DFT results

r2SCAN with HSE06 band edges + a hydrogenic model with r2SCAN's band mass predicts that the Mg_Cu defect in cuprite (cuprous oxide) (remark: spin-orbit coupling matters here, and is left out; this method missed its lab check) has a transition level above valence band (+1/0) of 1.88 eV and a transition level below conduction band (+1/0) of 0.15 eV. DD-r2SCAN gives the Ti_i defect in monoclinic hafnium oxide [P2_1/c, no. 14] (N↑ − N↓ equivalent to 0 μB at q = 0 and 1 μB at q = -1) (remark: the spin is unsure) a transition level above valence band (0/-1) of 5.62 eV and a transition level below conduction band (0/-1) of 0.96 eV. HSE06 gives the P_N defect in wurtzite gallium nitride [P6_3mc, no. 186] (N↑ − N↓ equivalent to 1 μB at q = +1 and 0 μB at q = 0) a transition level above valence band (+1/0) of 0.17 eV and a transition level below conduction band (+1/0) of 3.05 eV. r2SCAN+rVV10 gives free-standing InSe monolayer with an Na adatom (remark: depends on the cell's size; such values missed their lab check) a transition level above valence band (0/-1) of 2.54 eV, a transition level below conduction band (0/-1) of -0.47 eV and a transition level relative to the vacuum level (0/-1) of -3.72 eV. DD-RSH-CAM gives the Cd_Si defect in sinoite (disilicon dinitride oxide) (remark: the host's gap may be too wide) a transition level above valence band (+2/0) of 1.70 eV, a transition level below conduction band (+2/0) of 6.41 eV, a transition level above valence band (0/-1) of 2.33 eV, a transition level below conduction band (0/-1) of 5.78 eV, a transition level above valence band (-1/-2) of 3.08 eV and a transition level below conduction band (-1/-2) of 5.03 eV. G₀W₀@r2SCAN + r2SCAN relaxation energies gives the Pb_Y defect in bixbyite yttrium oxide (at the 8a Wyckoff position with 6 O nearest neighbours, average distance 2.28 Å) (remark: spin-orbit coupling matters here, and is left out; a charge may not be stable; the carriers may be the host's own; the host's gap may be too narrow; not converged with the cell's size; not checked against measurements) a transition level above valence band (-1/-2) of 5.80 eV and a transition level above valence band (-2/-3) of 5.90 eV. HSE06 predicts that C on Ti's site in tetragonal PbTiO3 [P4mm] (remark: a charge may not be stable; the host's gap is unsure) has a transition level above valence band (+2/0) of 0.10 eV and a transition level below conduction band (+2/0) of 3.05 eV. DD-RSH-CAM gives Si on Se's site in alpha-GeSe [Pnma] a transition level above valence band (0/-2) of 0.53 eV and a transition level below conduction band (0/-2) of 0.77 eV. HISS gives the S_C defect in 4H-silicon carbide (C_h site, net magnetic moment 0 μB when the charge is +2 and 1 μB when it is +1) (remark: this method missed its lab check) a transition level above valence band (+2/+1) of 2.99 eV and a transition level below conduction band (+2/+1) of 0.69 eV. PBEsol on r2SCAN geometries gives an extra Cu atom in amorphous Si2N2O (mean over cells' lowest sites) (remark: not checked against measurements; a learned potential made the glass; the guest binds to a flaw of the glass in some cells; inside a band) a transition level above valence band (+2/+1) of -0.82 eV. HSE06 gives the P_Zr defect in orthorhombic lead zirconate (remark: the host's gap is unsure; this method missed its lab check) a transition level above valence band (+1/-1) of 3.31 eV and a transition level below conduction band (+1/-1) of 0.58 eV. r²SCAN gives an added aluminum atom in amorphous SiO2 with OH/Si = 1/6 (average of the lowest-energy sites of the cells) (remark: not checked against measurements; the glass is a bond-switching model) a transition level above valence band (+3/+1) of 0.90 eV. r²SCAN predicts that a nearest-neighbor B_Al–N_i pair in wurtzite aluminum nitride (most stable geometry for each charge state) (remark: not checked against measurements) has a transition level above valence band (0/-1) of 2.16 eV, a pressure coefficient of the transition level's height above the valence band (0/-1) of 3 meV/GPa and a pressure coefficient of the transition level's depth below the conduction band (0/-1) of 40 meV/GPa. DD-r2SCAN gives Nb on Zr's site in monoclinic ZrO2 [P21/c] (in its lowest form at each charge) (remark: not checked against measurements) a transition level above valence band (+1/0) of 4.17 eV, a pressure coefficient of the transition level's height above the valence band (+1/0) of 21 meV/GPa and a pressure coefficient of the transition level's depth below the conduction band (+1/0) of -19 meV/GPa. DD-RSH-CAM gives the Al_Sn defect in rutile tin dioxide [P4_2/mnm, no. 136] (remark: the host's gap may be too wide; this method missed its lab check) a transition level above valence band (0/-1) of 2.02 eV and a transition level below conduction band (0/-1) of 2.12 eV. dielectric-dependent range-separated hybrid r2SCAN gives cobalt adatom on a free-standing trigonal-prismatic (2H) MoTe2 monolayer (remark: the same atoms are lower as another defect; such values missed their lab check) a transition level above valence band (+1/0) of 1.08 eV, a transition level below conduction band (+1/0) of 0.82 eV and a transition level relative to the vacuum level (+1/0) of -4.31 eV. HSE06 predicts that the Bi_In defect in bixbyite indium oxide [Ia-3, no. 206] (most stable geometry for each charge state) (remark: its two charges lie on unlike sites or axes; not checked against measurements) has a transition level above valence band (+2/+1) of 1.72 eV, a pressure coefficient of the transition level's height above the valence band (+2/+1) of 13 meV/GPa and a pressure coefficient of the transition level's depth below the conduction band (+2/+1) of 24 meV/GPa. DD-RSH-CAM predicts that the Y_Nb defect in B-niobium pentoxide [C2/c, no. 15] has a transition level above valence band (0/-2) of 2.21 eV and a transition level below conduction band (0/-2) of 2.75 eV. HISS predicts that a nearest-neighbor Li_Zn–V_In pair in monoclinic IGZO [P2/m, no. 10] (cation-ordered structure, In site coordinated by 6 O, average distance 2.19 Å, total magnetic moment 3 μB for q = +1 and 2 μB for q = 0) (remark: the same atoms are lower as another defect; this method missed its lab check) has a transition level above valence band (+1/0) of 0.92 eV and a transition level below conduction band (+1/0) of 3.12 eV. HSE06 predicts that F_Se point defect in suspended monolayer 2H-MoSe2 (remark: a charge is only barely stable; such values missed their lab check) has a transition level above valence band (0/-1) of 1.91 eV, a transition level below conduction band (0/-1) of 0.06 eV and a transition level relative to the vacuum level (0/-1) of -3.81 eV. r²SCAN predicts that interstitial C in zinc-blende SiGe [F-43m] (an ordered alloy, net spin 0 μB at charge 0 and 1 μB at charge -1) (remark: this method missed its lab check) has a transition level above valence band (0/-1) of 0.60 eV and a transition level below conduction band (0/-1) of 0.17 eV. r2SCAN+rVV10 with HSE06 band edges + a hydrogenic model with r2SCAN's band mass gives the Br_Se defect in wurtzite cadmium selenide [P6_3mc, no. 186] (remark: spin-orbit coupling matters here, and is left out; this method missed its lab check) a transition level above valence band (+1/0) of 1.57 eV and a transition level below conduction band (+1/0) of 0.02 eV. DD-RSH-CAM gives the Cl_i defect in beta-gallium oxide (remark: a lower state may be missing; the host's gap may be too wide; this method missed its lab check) a transition level above valence band (+1/-1) of 3.85 eV and a transition level below conduction band (+1/-1) of 1.89 eV. r2SCAN with HSE06 band edges + a hydrogenic model with r2SCAN's band mass gives the Cu_i defect in diamond-cubic germanium [Fd-3m, no. 227] (remark: an unsure finite-size correction; a lower state may be missing; spin-orbit coupling matters here, and is left out; too shallow, from the light mass at Γ; less sure for a partly filled d or f shell; this method missed its lab check) a transition level above valence band (+1/0) of 0.76 eV and a transition level below conduction band (+1/0) of 0.00 eV. In the lab, Ge (Fd-3m) shows a defect level above the valence band of 0.23 eV (for Cu, interstitial Cu, deep donor, level H3, p-type, DLTS) and a defect level above the valence band of 0.23 eV (single crystal, for Cu, interstitial, deep donor, DLTS). HSE06 predicts that As on Al's site in alpha-Al2O3 [R-3c] (in its lowest form at each charge) (remark: not checked against measurements) has a transition level above valence band (+2/0) of 3.75 eV, a pressure coefficient of the transition level's height above the valence band (+2/0) of 21 meV/GPa and a pressure coefficient of the transition level's depth below the conduction band (+2/0) of 31 meV/GPa. r2SCAN+rVV10 predicts that free-standing GaS monolayer with an K adatom (remark: a carrier spreads over the cell; such values missed their lab check) has a transition level above valence band (+1/0) of 2.41 eV, a transition level below conduction band (+1/0) of 0.40 eV, a transition level relative to the vacuum level (+1/0) of -4.09 eV, a transition level above valence band (0/-1) of 2.71 eV, a transition level below conduction band (0/-1) of 0.09 eV and a transition level relative to the vacuum level (0/-1) of -3.78 eV. dielectric-dependent range-separated hybrid r2SCAN gives Ni_Se point defect in suspended monolayer 1T-PtSe2 (remark: such values missed their lab check) a transition level above valence band (+1/0) of 0.36 eV, a transition level below conduction band (+1/0) of 2.11 eV, a transition level relative to the vacuum level (+1/0) of -6.08 eV, a transition level above valence band (0/-1) of 1.98 eV, a transition level below conduction band (0/-1) of 0.49 eV and a transition level relative to the vacuum level (0/-1) of -4.46 eV. HSE06 predicts that the Ta_Hf defect in orthorhombic HZO [Cmmm, no. 65] (remark: spin-orbit coupling matters here, and is left out; less sure for a partly filled d or f shell; the host's gap may be too narrow; this method missed its lab check) has a transition level above valence band (+1/0) of 4.52 eV and a transition level below conduction band (+1/0) of 0.79 eV. G₀W₀@r2SCAN + r2SCAN relaxation energies predicts that the N_Ge defect in tetragonal GeSi3 [P-4m2, no. 115] (alloy with an ordered atomic arrangement) (remark: a charge may not be stable; not converged with the cell's size; not checked against measurements) has a transition level above valence band (0/-1) of 0.86 eV. G₀W₀@r2SCAN + r2SCAN relaxation energies gives interstitial F in C [Fd-3m] (remark: a lower state may be missing; not converged with the cell's size; the host's gap may be too narrow; not checked against measurements) a transition level above valence band (0/-1) of 5.37 eV. G₀W₀@r2SCAN + r2SCAN+rVV10 relaxation energies predicts that the Bi_Mo defect in molybdenite (molybdenum disulfide) [P6_3/mmc, no. 194] (remark: spin-orbit coupling matters here, and is left out; a charge may not be stable; a doubtful quasiparticle; not converged with the cell's size; not checked against measurements) has a transition level above valence band (-2/-3) of 1.59 eV. DD-RSH-CAM predicts that Mo on Ge's site in rutile GeO2 [P42/mnm] (remark: less sure for a partly filled d or f shell; the host's gap may be too wide) has a transition level above valence band (+2/+1) of 1.42 eV, a transition level below conduction band (+2/+1) of 3.81 eV, a transition level above valence band (+1/0) of 3.08 eV, a transition level below conduction band (+1/0) of 2.15 eV, a transition level above valence band (0/-1) of 4.40 eV and a transition level below conduction band (0/-1) of 0.83 eV.